1. Na2Li6MnO6 [P63cm]: PBE+U length of lattice vector a 5.965 Å, lattice parameter c 10.72 Å
2. β-MnO2 [P42/mnm], -1.5% biaxial strain in the (001) plane: DFT-PBEsol length of lattice vector a 4.310 Å, lattice parameter c 2.864 Å, density ρ 5.427 g/cm3, mean nearest-neighbour distance 1.854 Å, minimum distance from Mn to its nearest neighbors 1.854 Å, distance from Mn to its farthest first-shell neighbor 1.864 Å; vs experiment: unstrained MnO2 (pyrolusite, P42/mnm): a = 4.42 Å, density = 5.06 g/cm³ (single crystal)
3. Al2PSb [#156]: DFT-PBE length of lattice vector a 4.131 Å, lattice parameter c 6.831 Å, density ρ 3.400 g/cm3, mean nearest-neighbour distance 2.471 Å
4. CuCo7Nb4 [#10], uniaxial [001] strain of +0.5%: DFT-PBE length of lattice vector a 4.742 Å, lattice parameter b 4.786 Å, lattice parameter c 6.779 Å, density ρ 9.150 g/cm3, mean nearest-neighbour distance 2.493 Å, minimum distance from Nb to its nearest neighbors 2.755 Å
5. GaIn6P5As2 [#107]: DFT-r2SCAN length of lattice vector a 3.865 Å, lattice parameter c 39.70 Å, density ρ 5.956 g/cm3, mean nearest-neighbour distance 2.640 Å, minimum distance from P to its nearest neighbors 2.432 Å, distance from P to its farthest first-shell neighbor 3.601 Å
6. LiSn3O4 [Cmmm], at 20 GPa: DFT-PBE length of lattice vector a 6.653 Å, lattice parameter b 9.017 Å, lattice parameter c 3.287 Å, density ρ 7.193 g/cm3, mean nearest-neighbour distance 2.192 Å
7. ZrWMo4N6 [P3m1], at 8 GPa: DFT-PBEsol length of lattice vector a 2.840 Å, lattice parameter c 17.07 Å, density ρ 10.34 g/cm3, mean nearest-neighbour distance 2.149 Å, minimum distance from Mo to its nearest neighbors 2.125 Å, distance from Mo to its farthest first-shell neighbor 2.184 Å
8. CuPt6Si [#123], external pressure of 1.5 GPa: DFT-PBEsol length of lattice vector a 3.846 Å, lattice parameter c 7.671 Å, density ρ 18.47 g/cm3, mean nearest-neighbour distance 2.705 Å, mean Cu-site bond distance (CN = 12) 2.727 Å
9. Ti4CN3 [#65], ε_biax = +0.8% in the (010) plane: DFT-PBEsol length of lattice vector a 6.032 Å, lattice parameter b 8.432 Å, lattice parameter c 3.010 Å, density ρ 5.325 g/cm3, mean nearest-neighbour distance 2.105 Å, minimum distance from C to its nearest neighbors 2.094 Å
10. MoNbS2Se2 [#187], ε_biax = -1.5% in the (0001) plane: PBE+D3(BJ) length of lattice vector a 3.243 Å, lattice parameter c 12.28 Å, density ρ 6.101 g/cm3, mean nearest-neighbour distance 2.487 Å, minimum distance from S to its nearest neighbors 2.453 Å, distance from S to its farthest first-shell neighbor 2.453 Å
11. Ge3Si7 [#160], ε_biax = +2% in the (0001) plane: DFT-PBEsol length of lattice vector a 3.967 Å, lattice parameter c 47.22 Å, density ρ 3.209 g/cm3, mean nearest-neighbour distance 2.379 Å, minimum distance from Ge to its nearest neighbors 2.401 Å, distance from Ge to its farthest first-shell neighbor 2.454 Å
12. InScN2 [#164]: DFT-PBEsol length of lattice vector a 3.232 Å, lattice parameter c 15.75 Å, density ρ 6.565 g/cm3, mean nearest-neighbour distance 2.272 Å